Computed values

With DFT-r2SCAN, we obtain for As substituting for N (next to 1 Al, 1 Ge and 2 Mg) in MgAl2GeN4 (Pm) (1 in 16) a lattice constant a of 5.163 Å, a unit-cell edge length b of 3.168 Å, a lattice parameter c of 5.651 Å, a ⟨d⟩ from the doped site to its 4 NNs of 2.299 Å and an atomic volume change ΔΩ/Ω$_0$ of 4.499 %.
Calculations on Li8Pb3 (C2/m) with DFT-r2SCAN yield a lattice constant a of 8.211 Å, a unit-cell edge length b of 4.742 Å, a lattice parameter c of 11.01 Å, a crystallographic density D$_x$ of 5.412 g/cc, an average nearest-neighbour interatomic distance of 2.854 Å and an angle β between the conventional lattice vectors a and c of 104.2 deg.
Calculations on Ni1 O3 Se1 (Pnma) with DFT-HSE06 (remark: not the ground state) yield a lattice constant a of 5.902 Å, a unit-cell edge length b of 7.543 Å and a lattice parameter c of 4.949 Å.
With DFT-HSE06, we obtain for sulfur replacing chlorine ($\mathrm{S_{Cl}}$) in a sheet of Cl6 Hf1 Li2 (1-in-24 replacement) a lattice constant a of 6.372 Å, a vertical height h between the lowest and highest atoms of 3.035 Å, a ⟨d⟩ from the doped site to its 3 NNs of 2.724 Å and an areal strain based on area per atom of 0.159 %.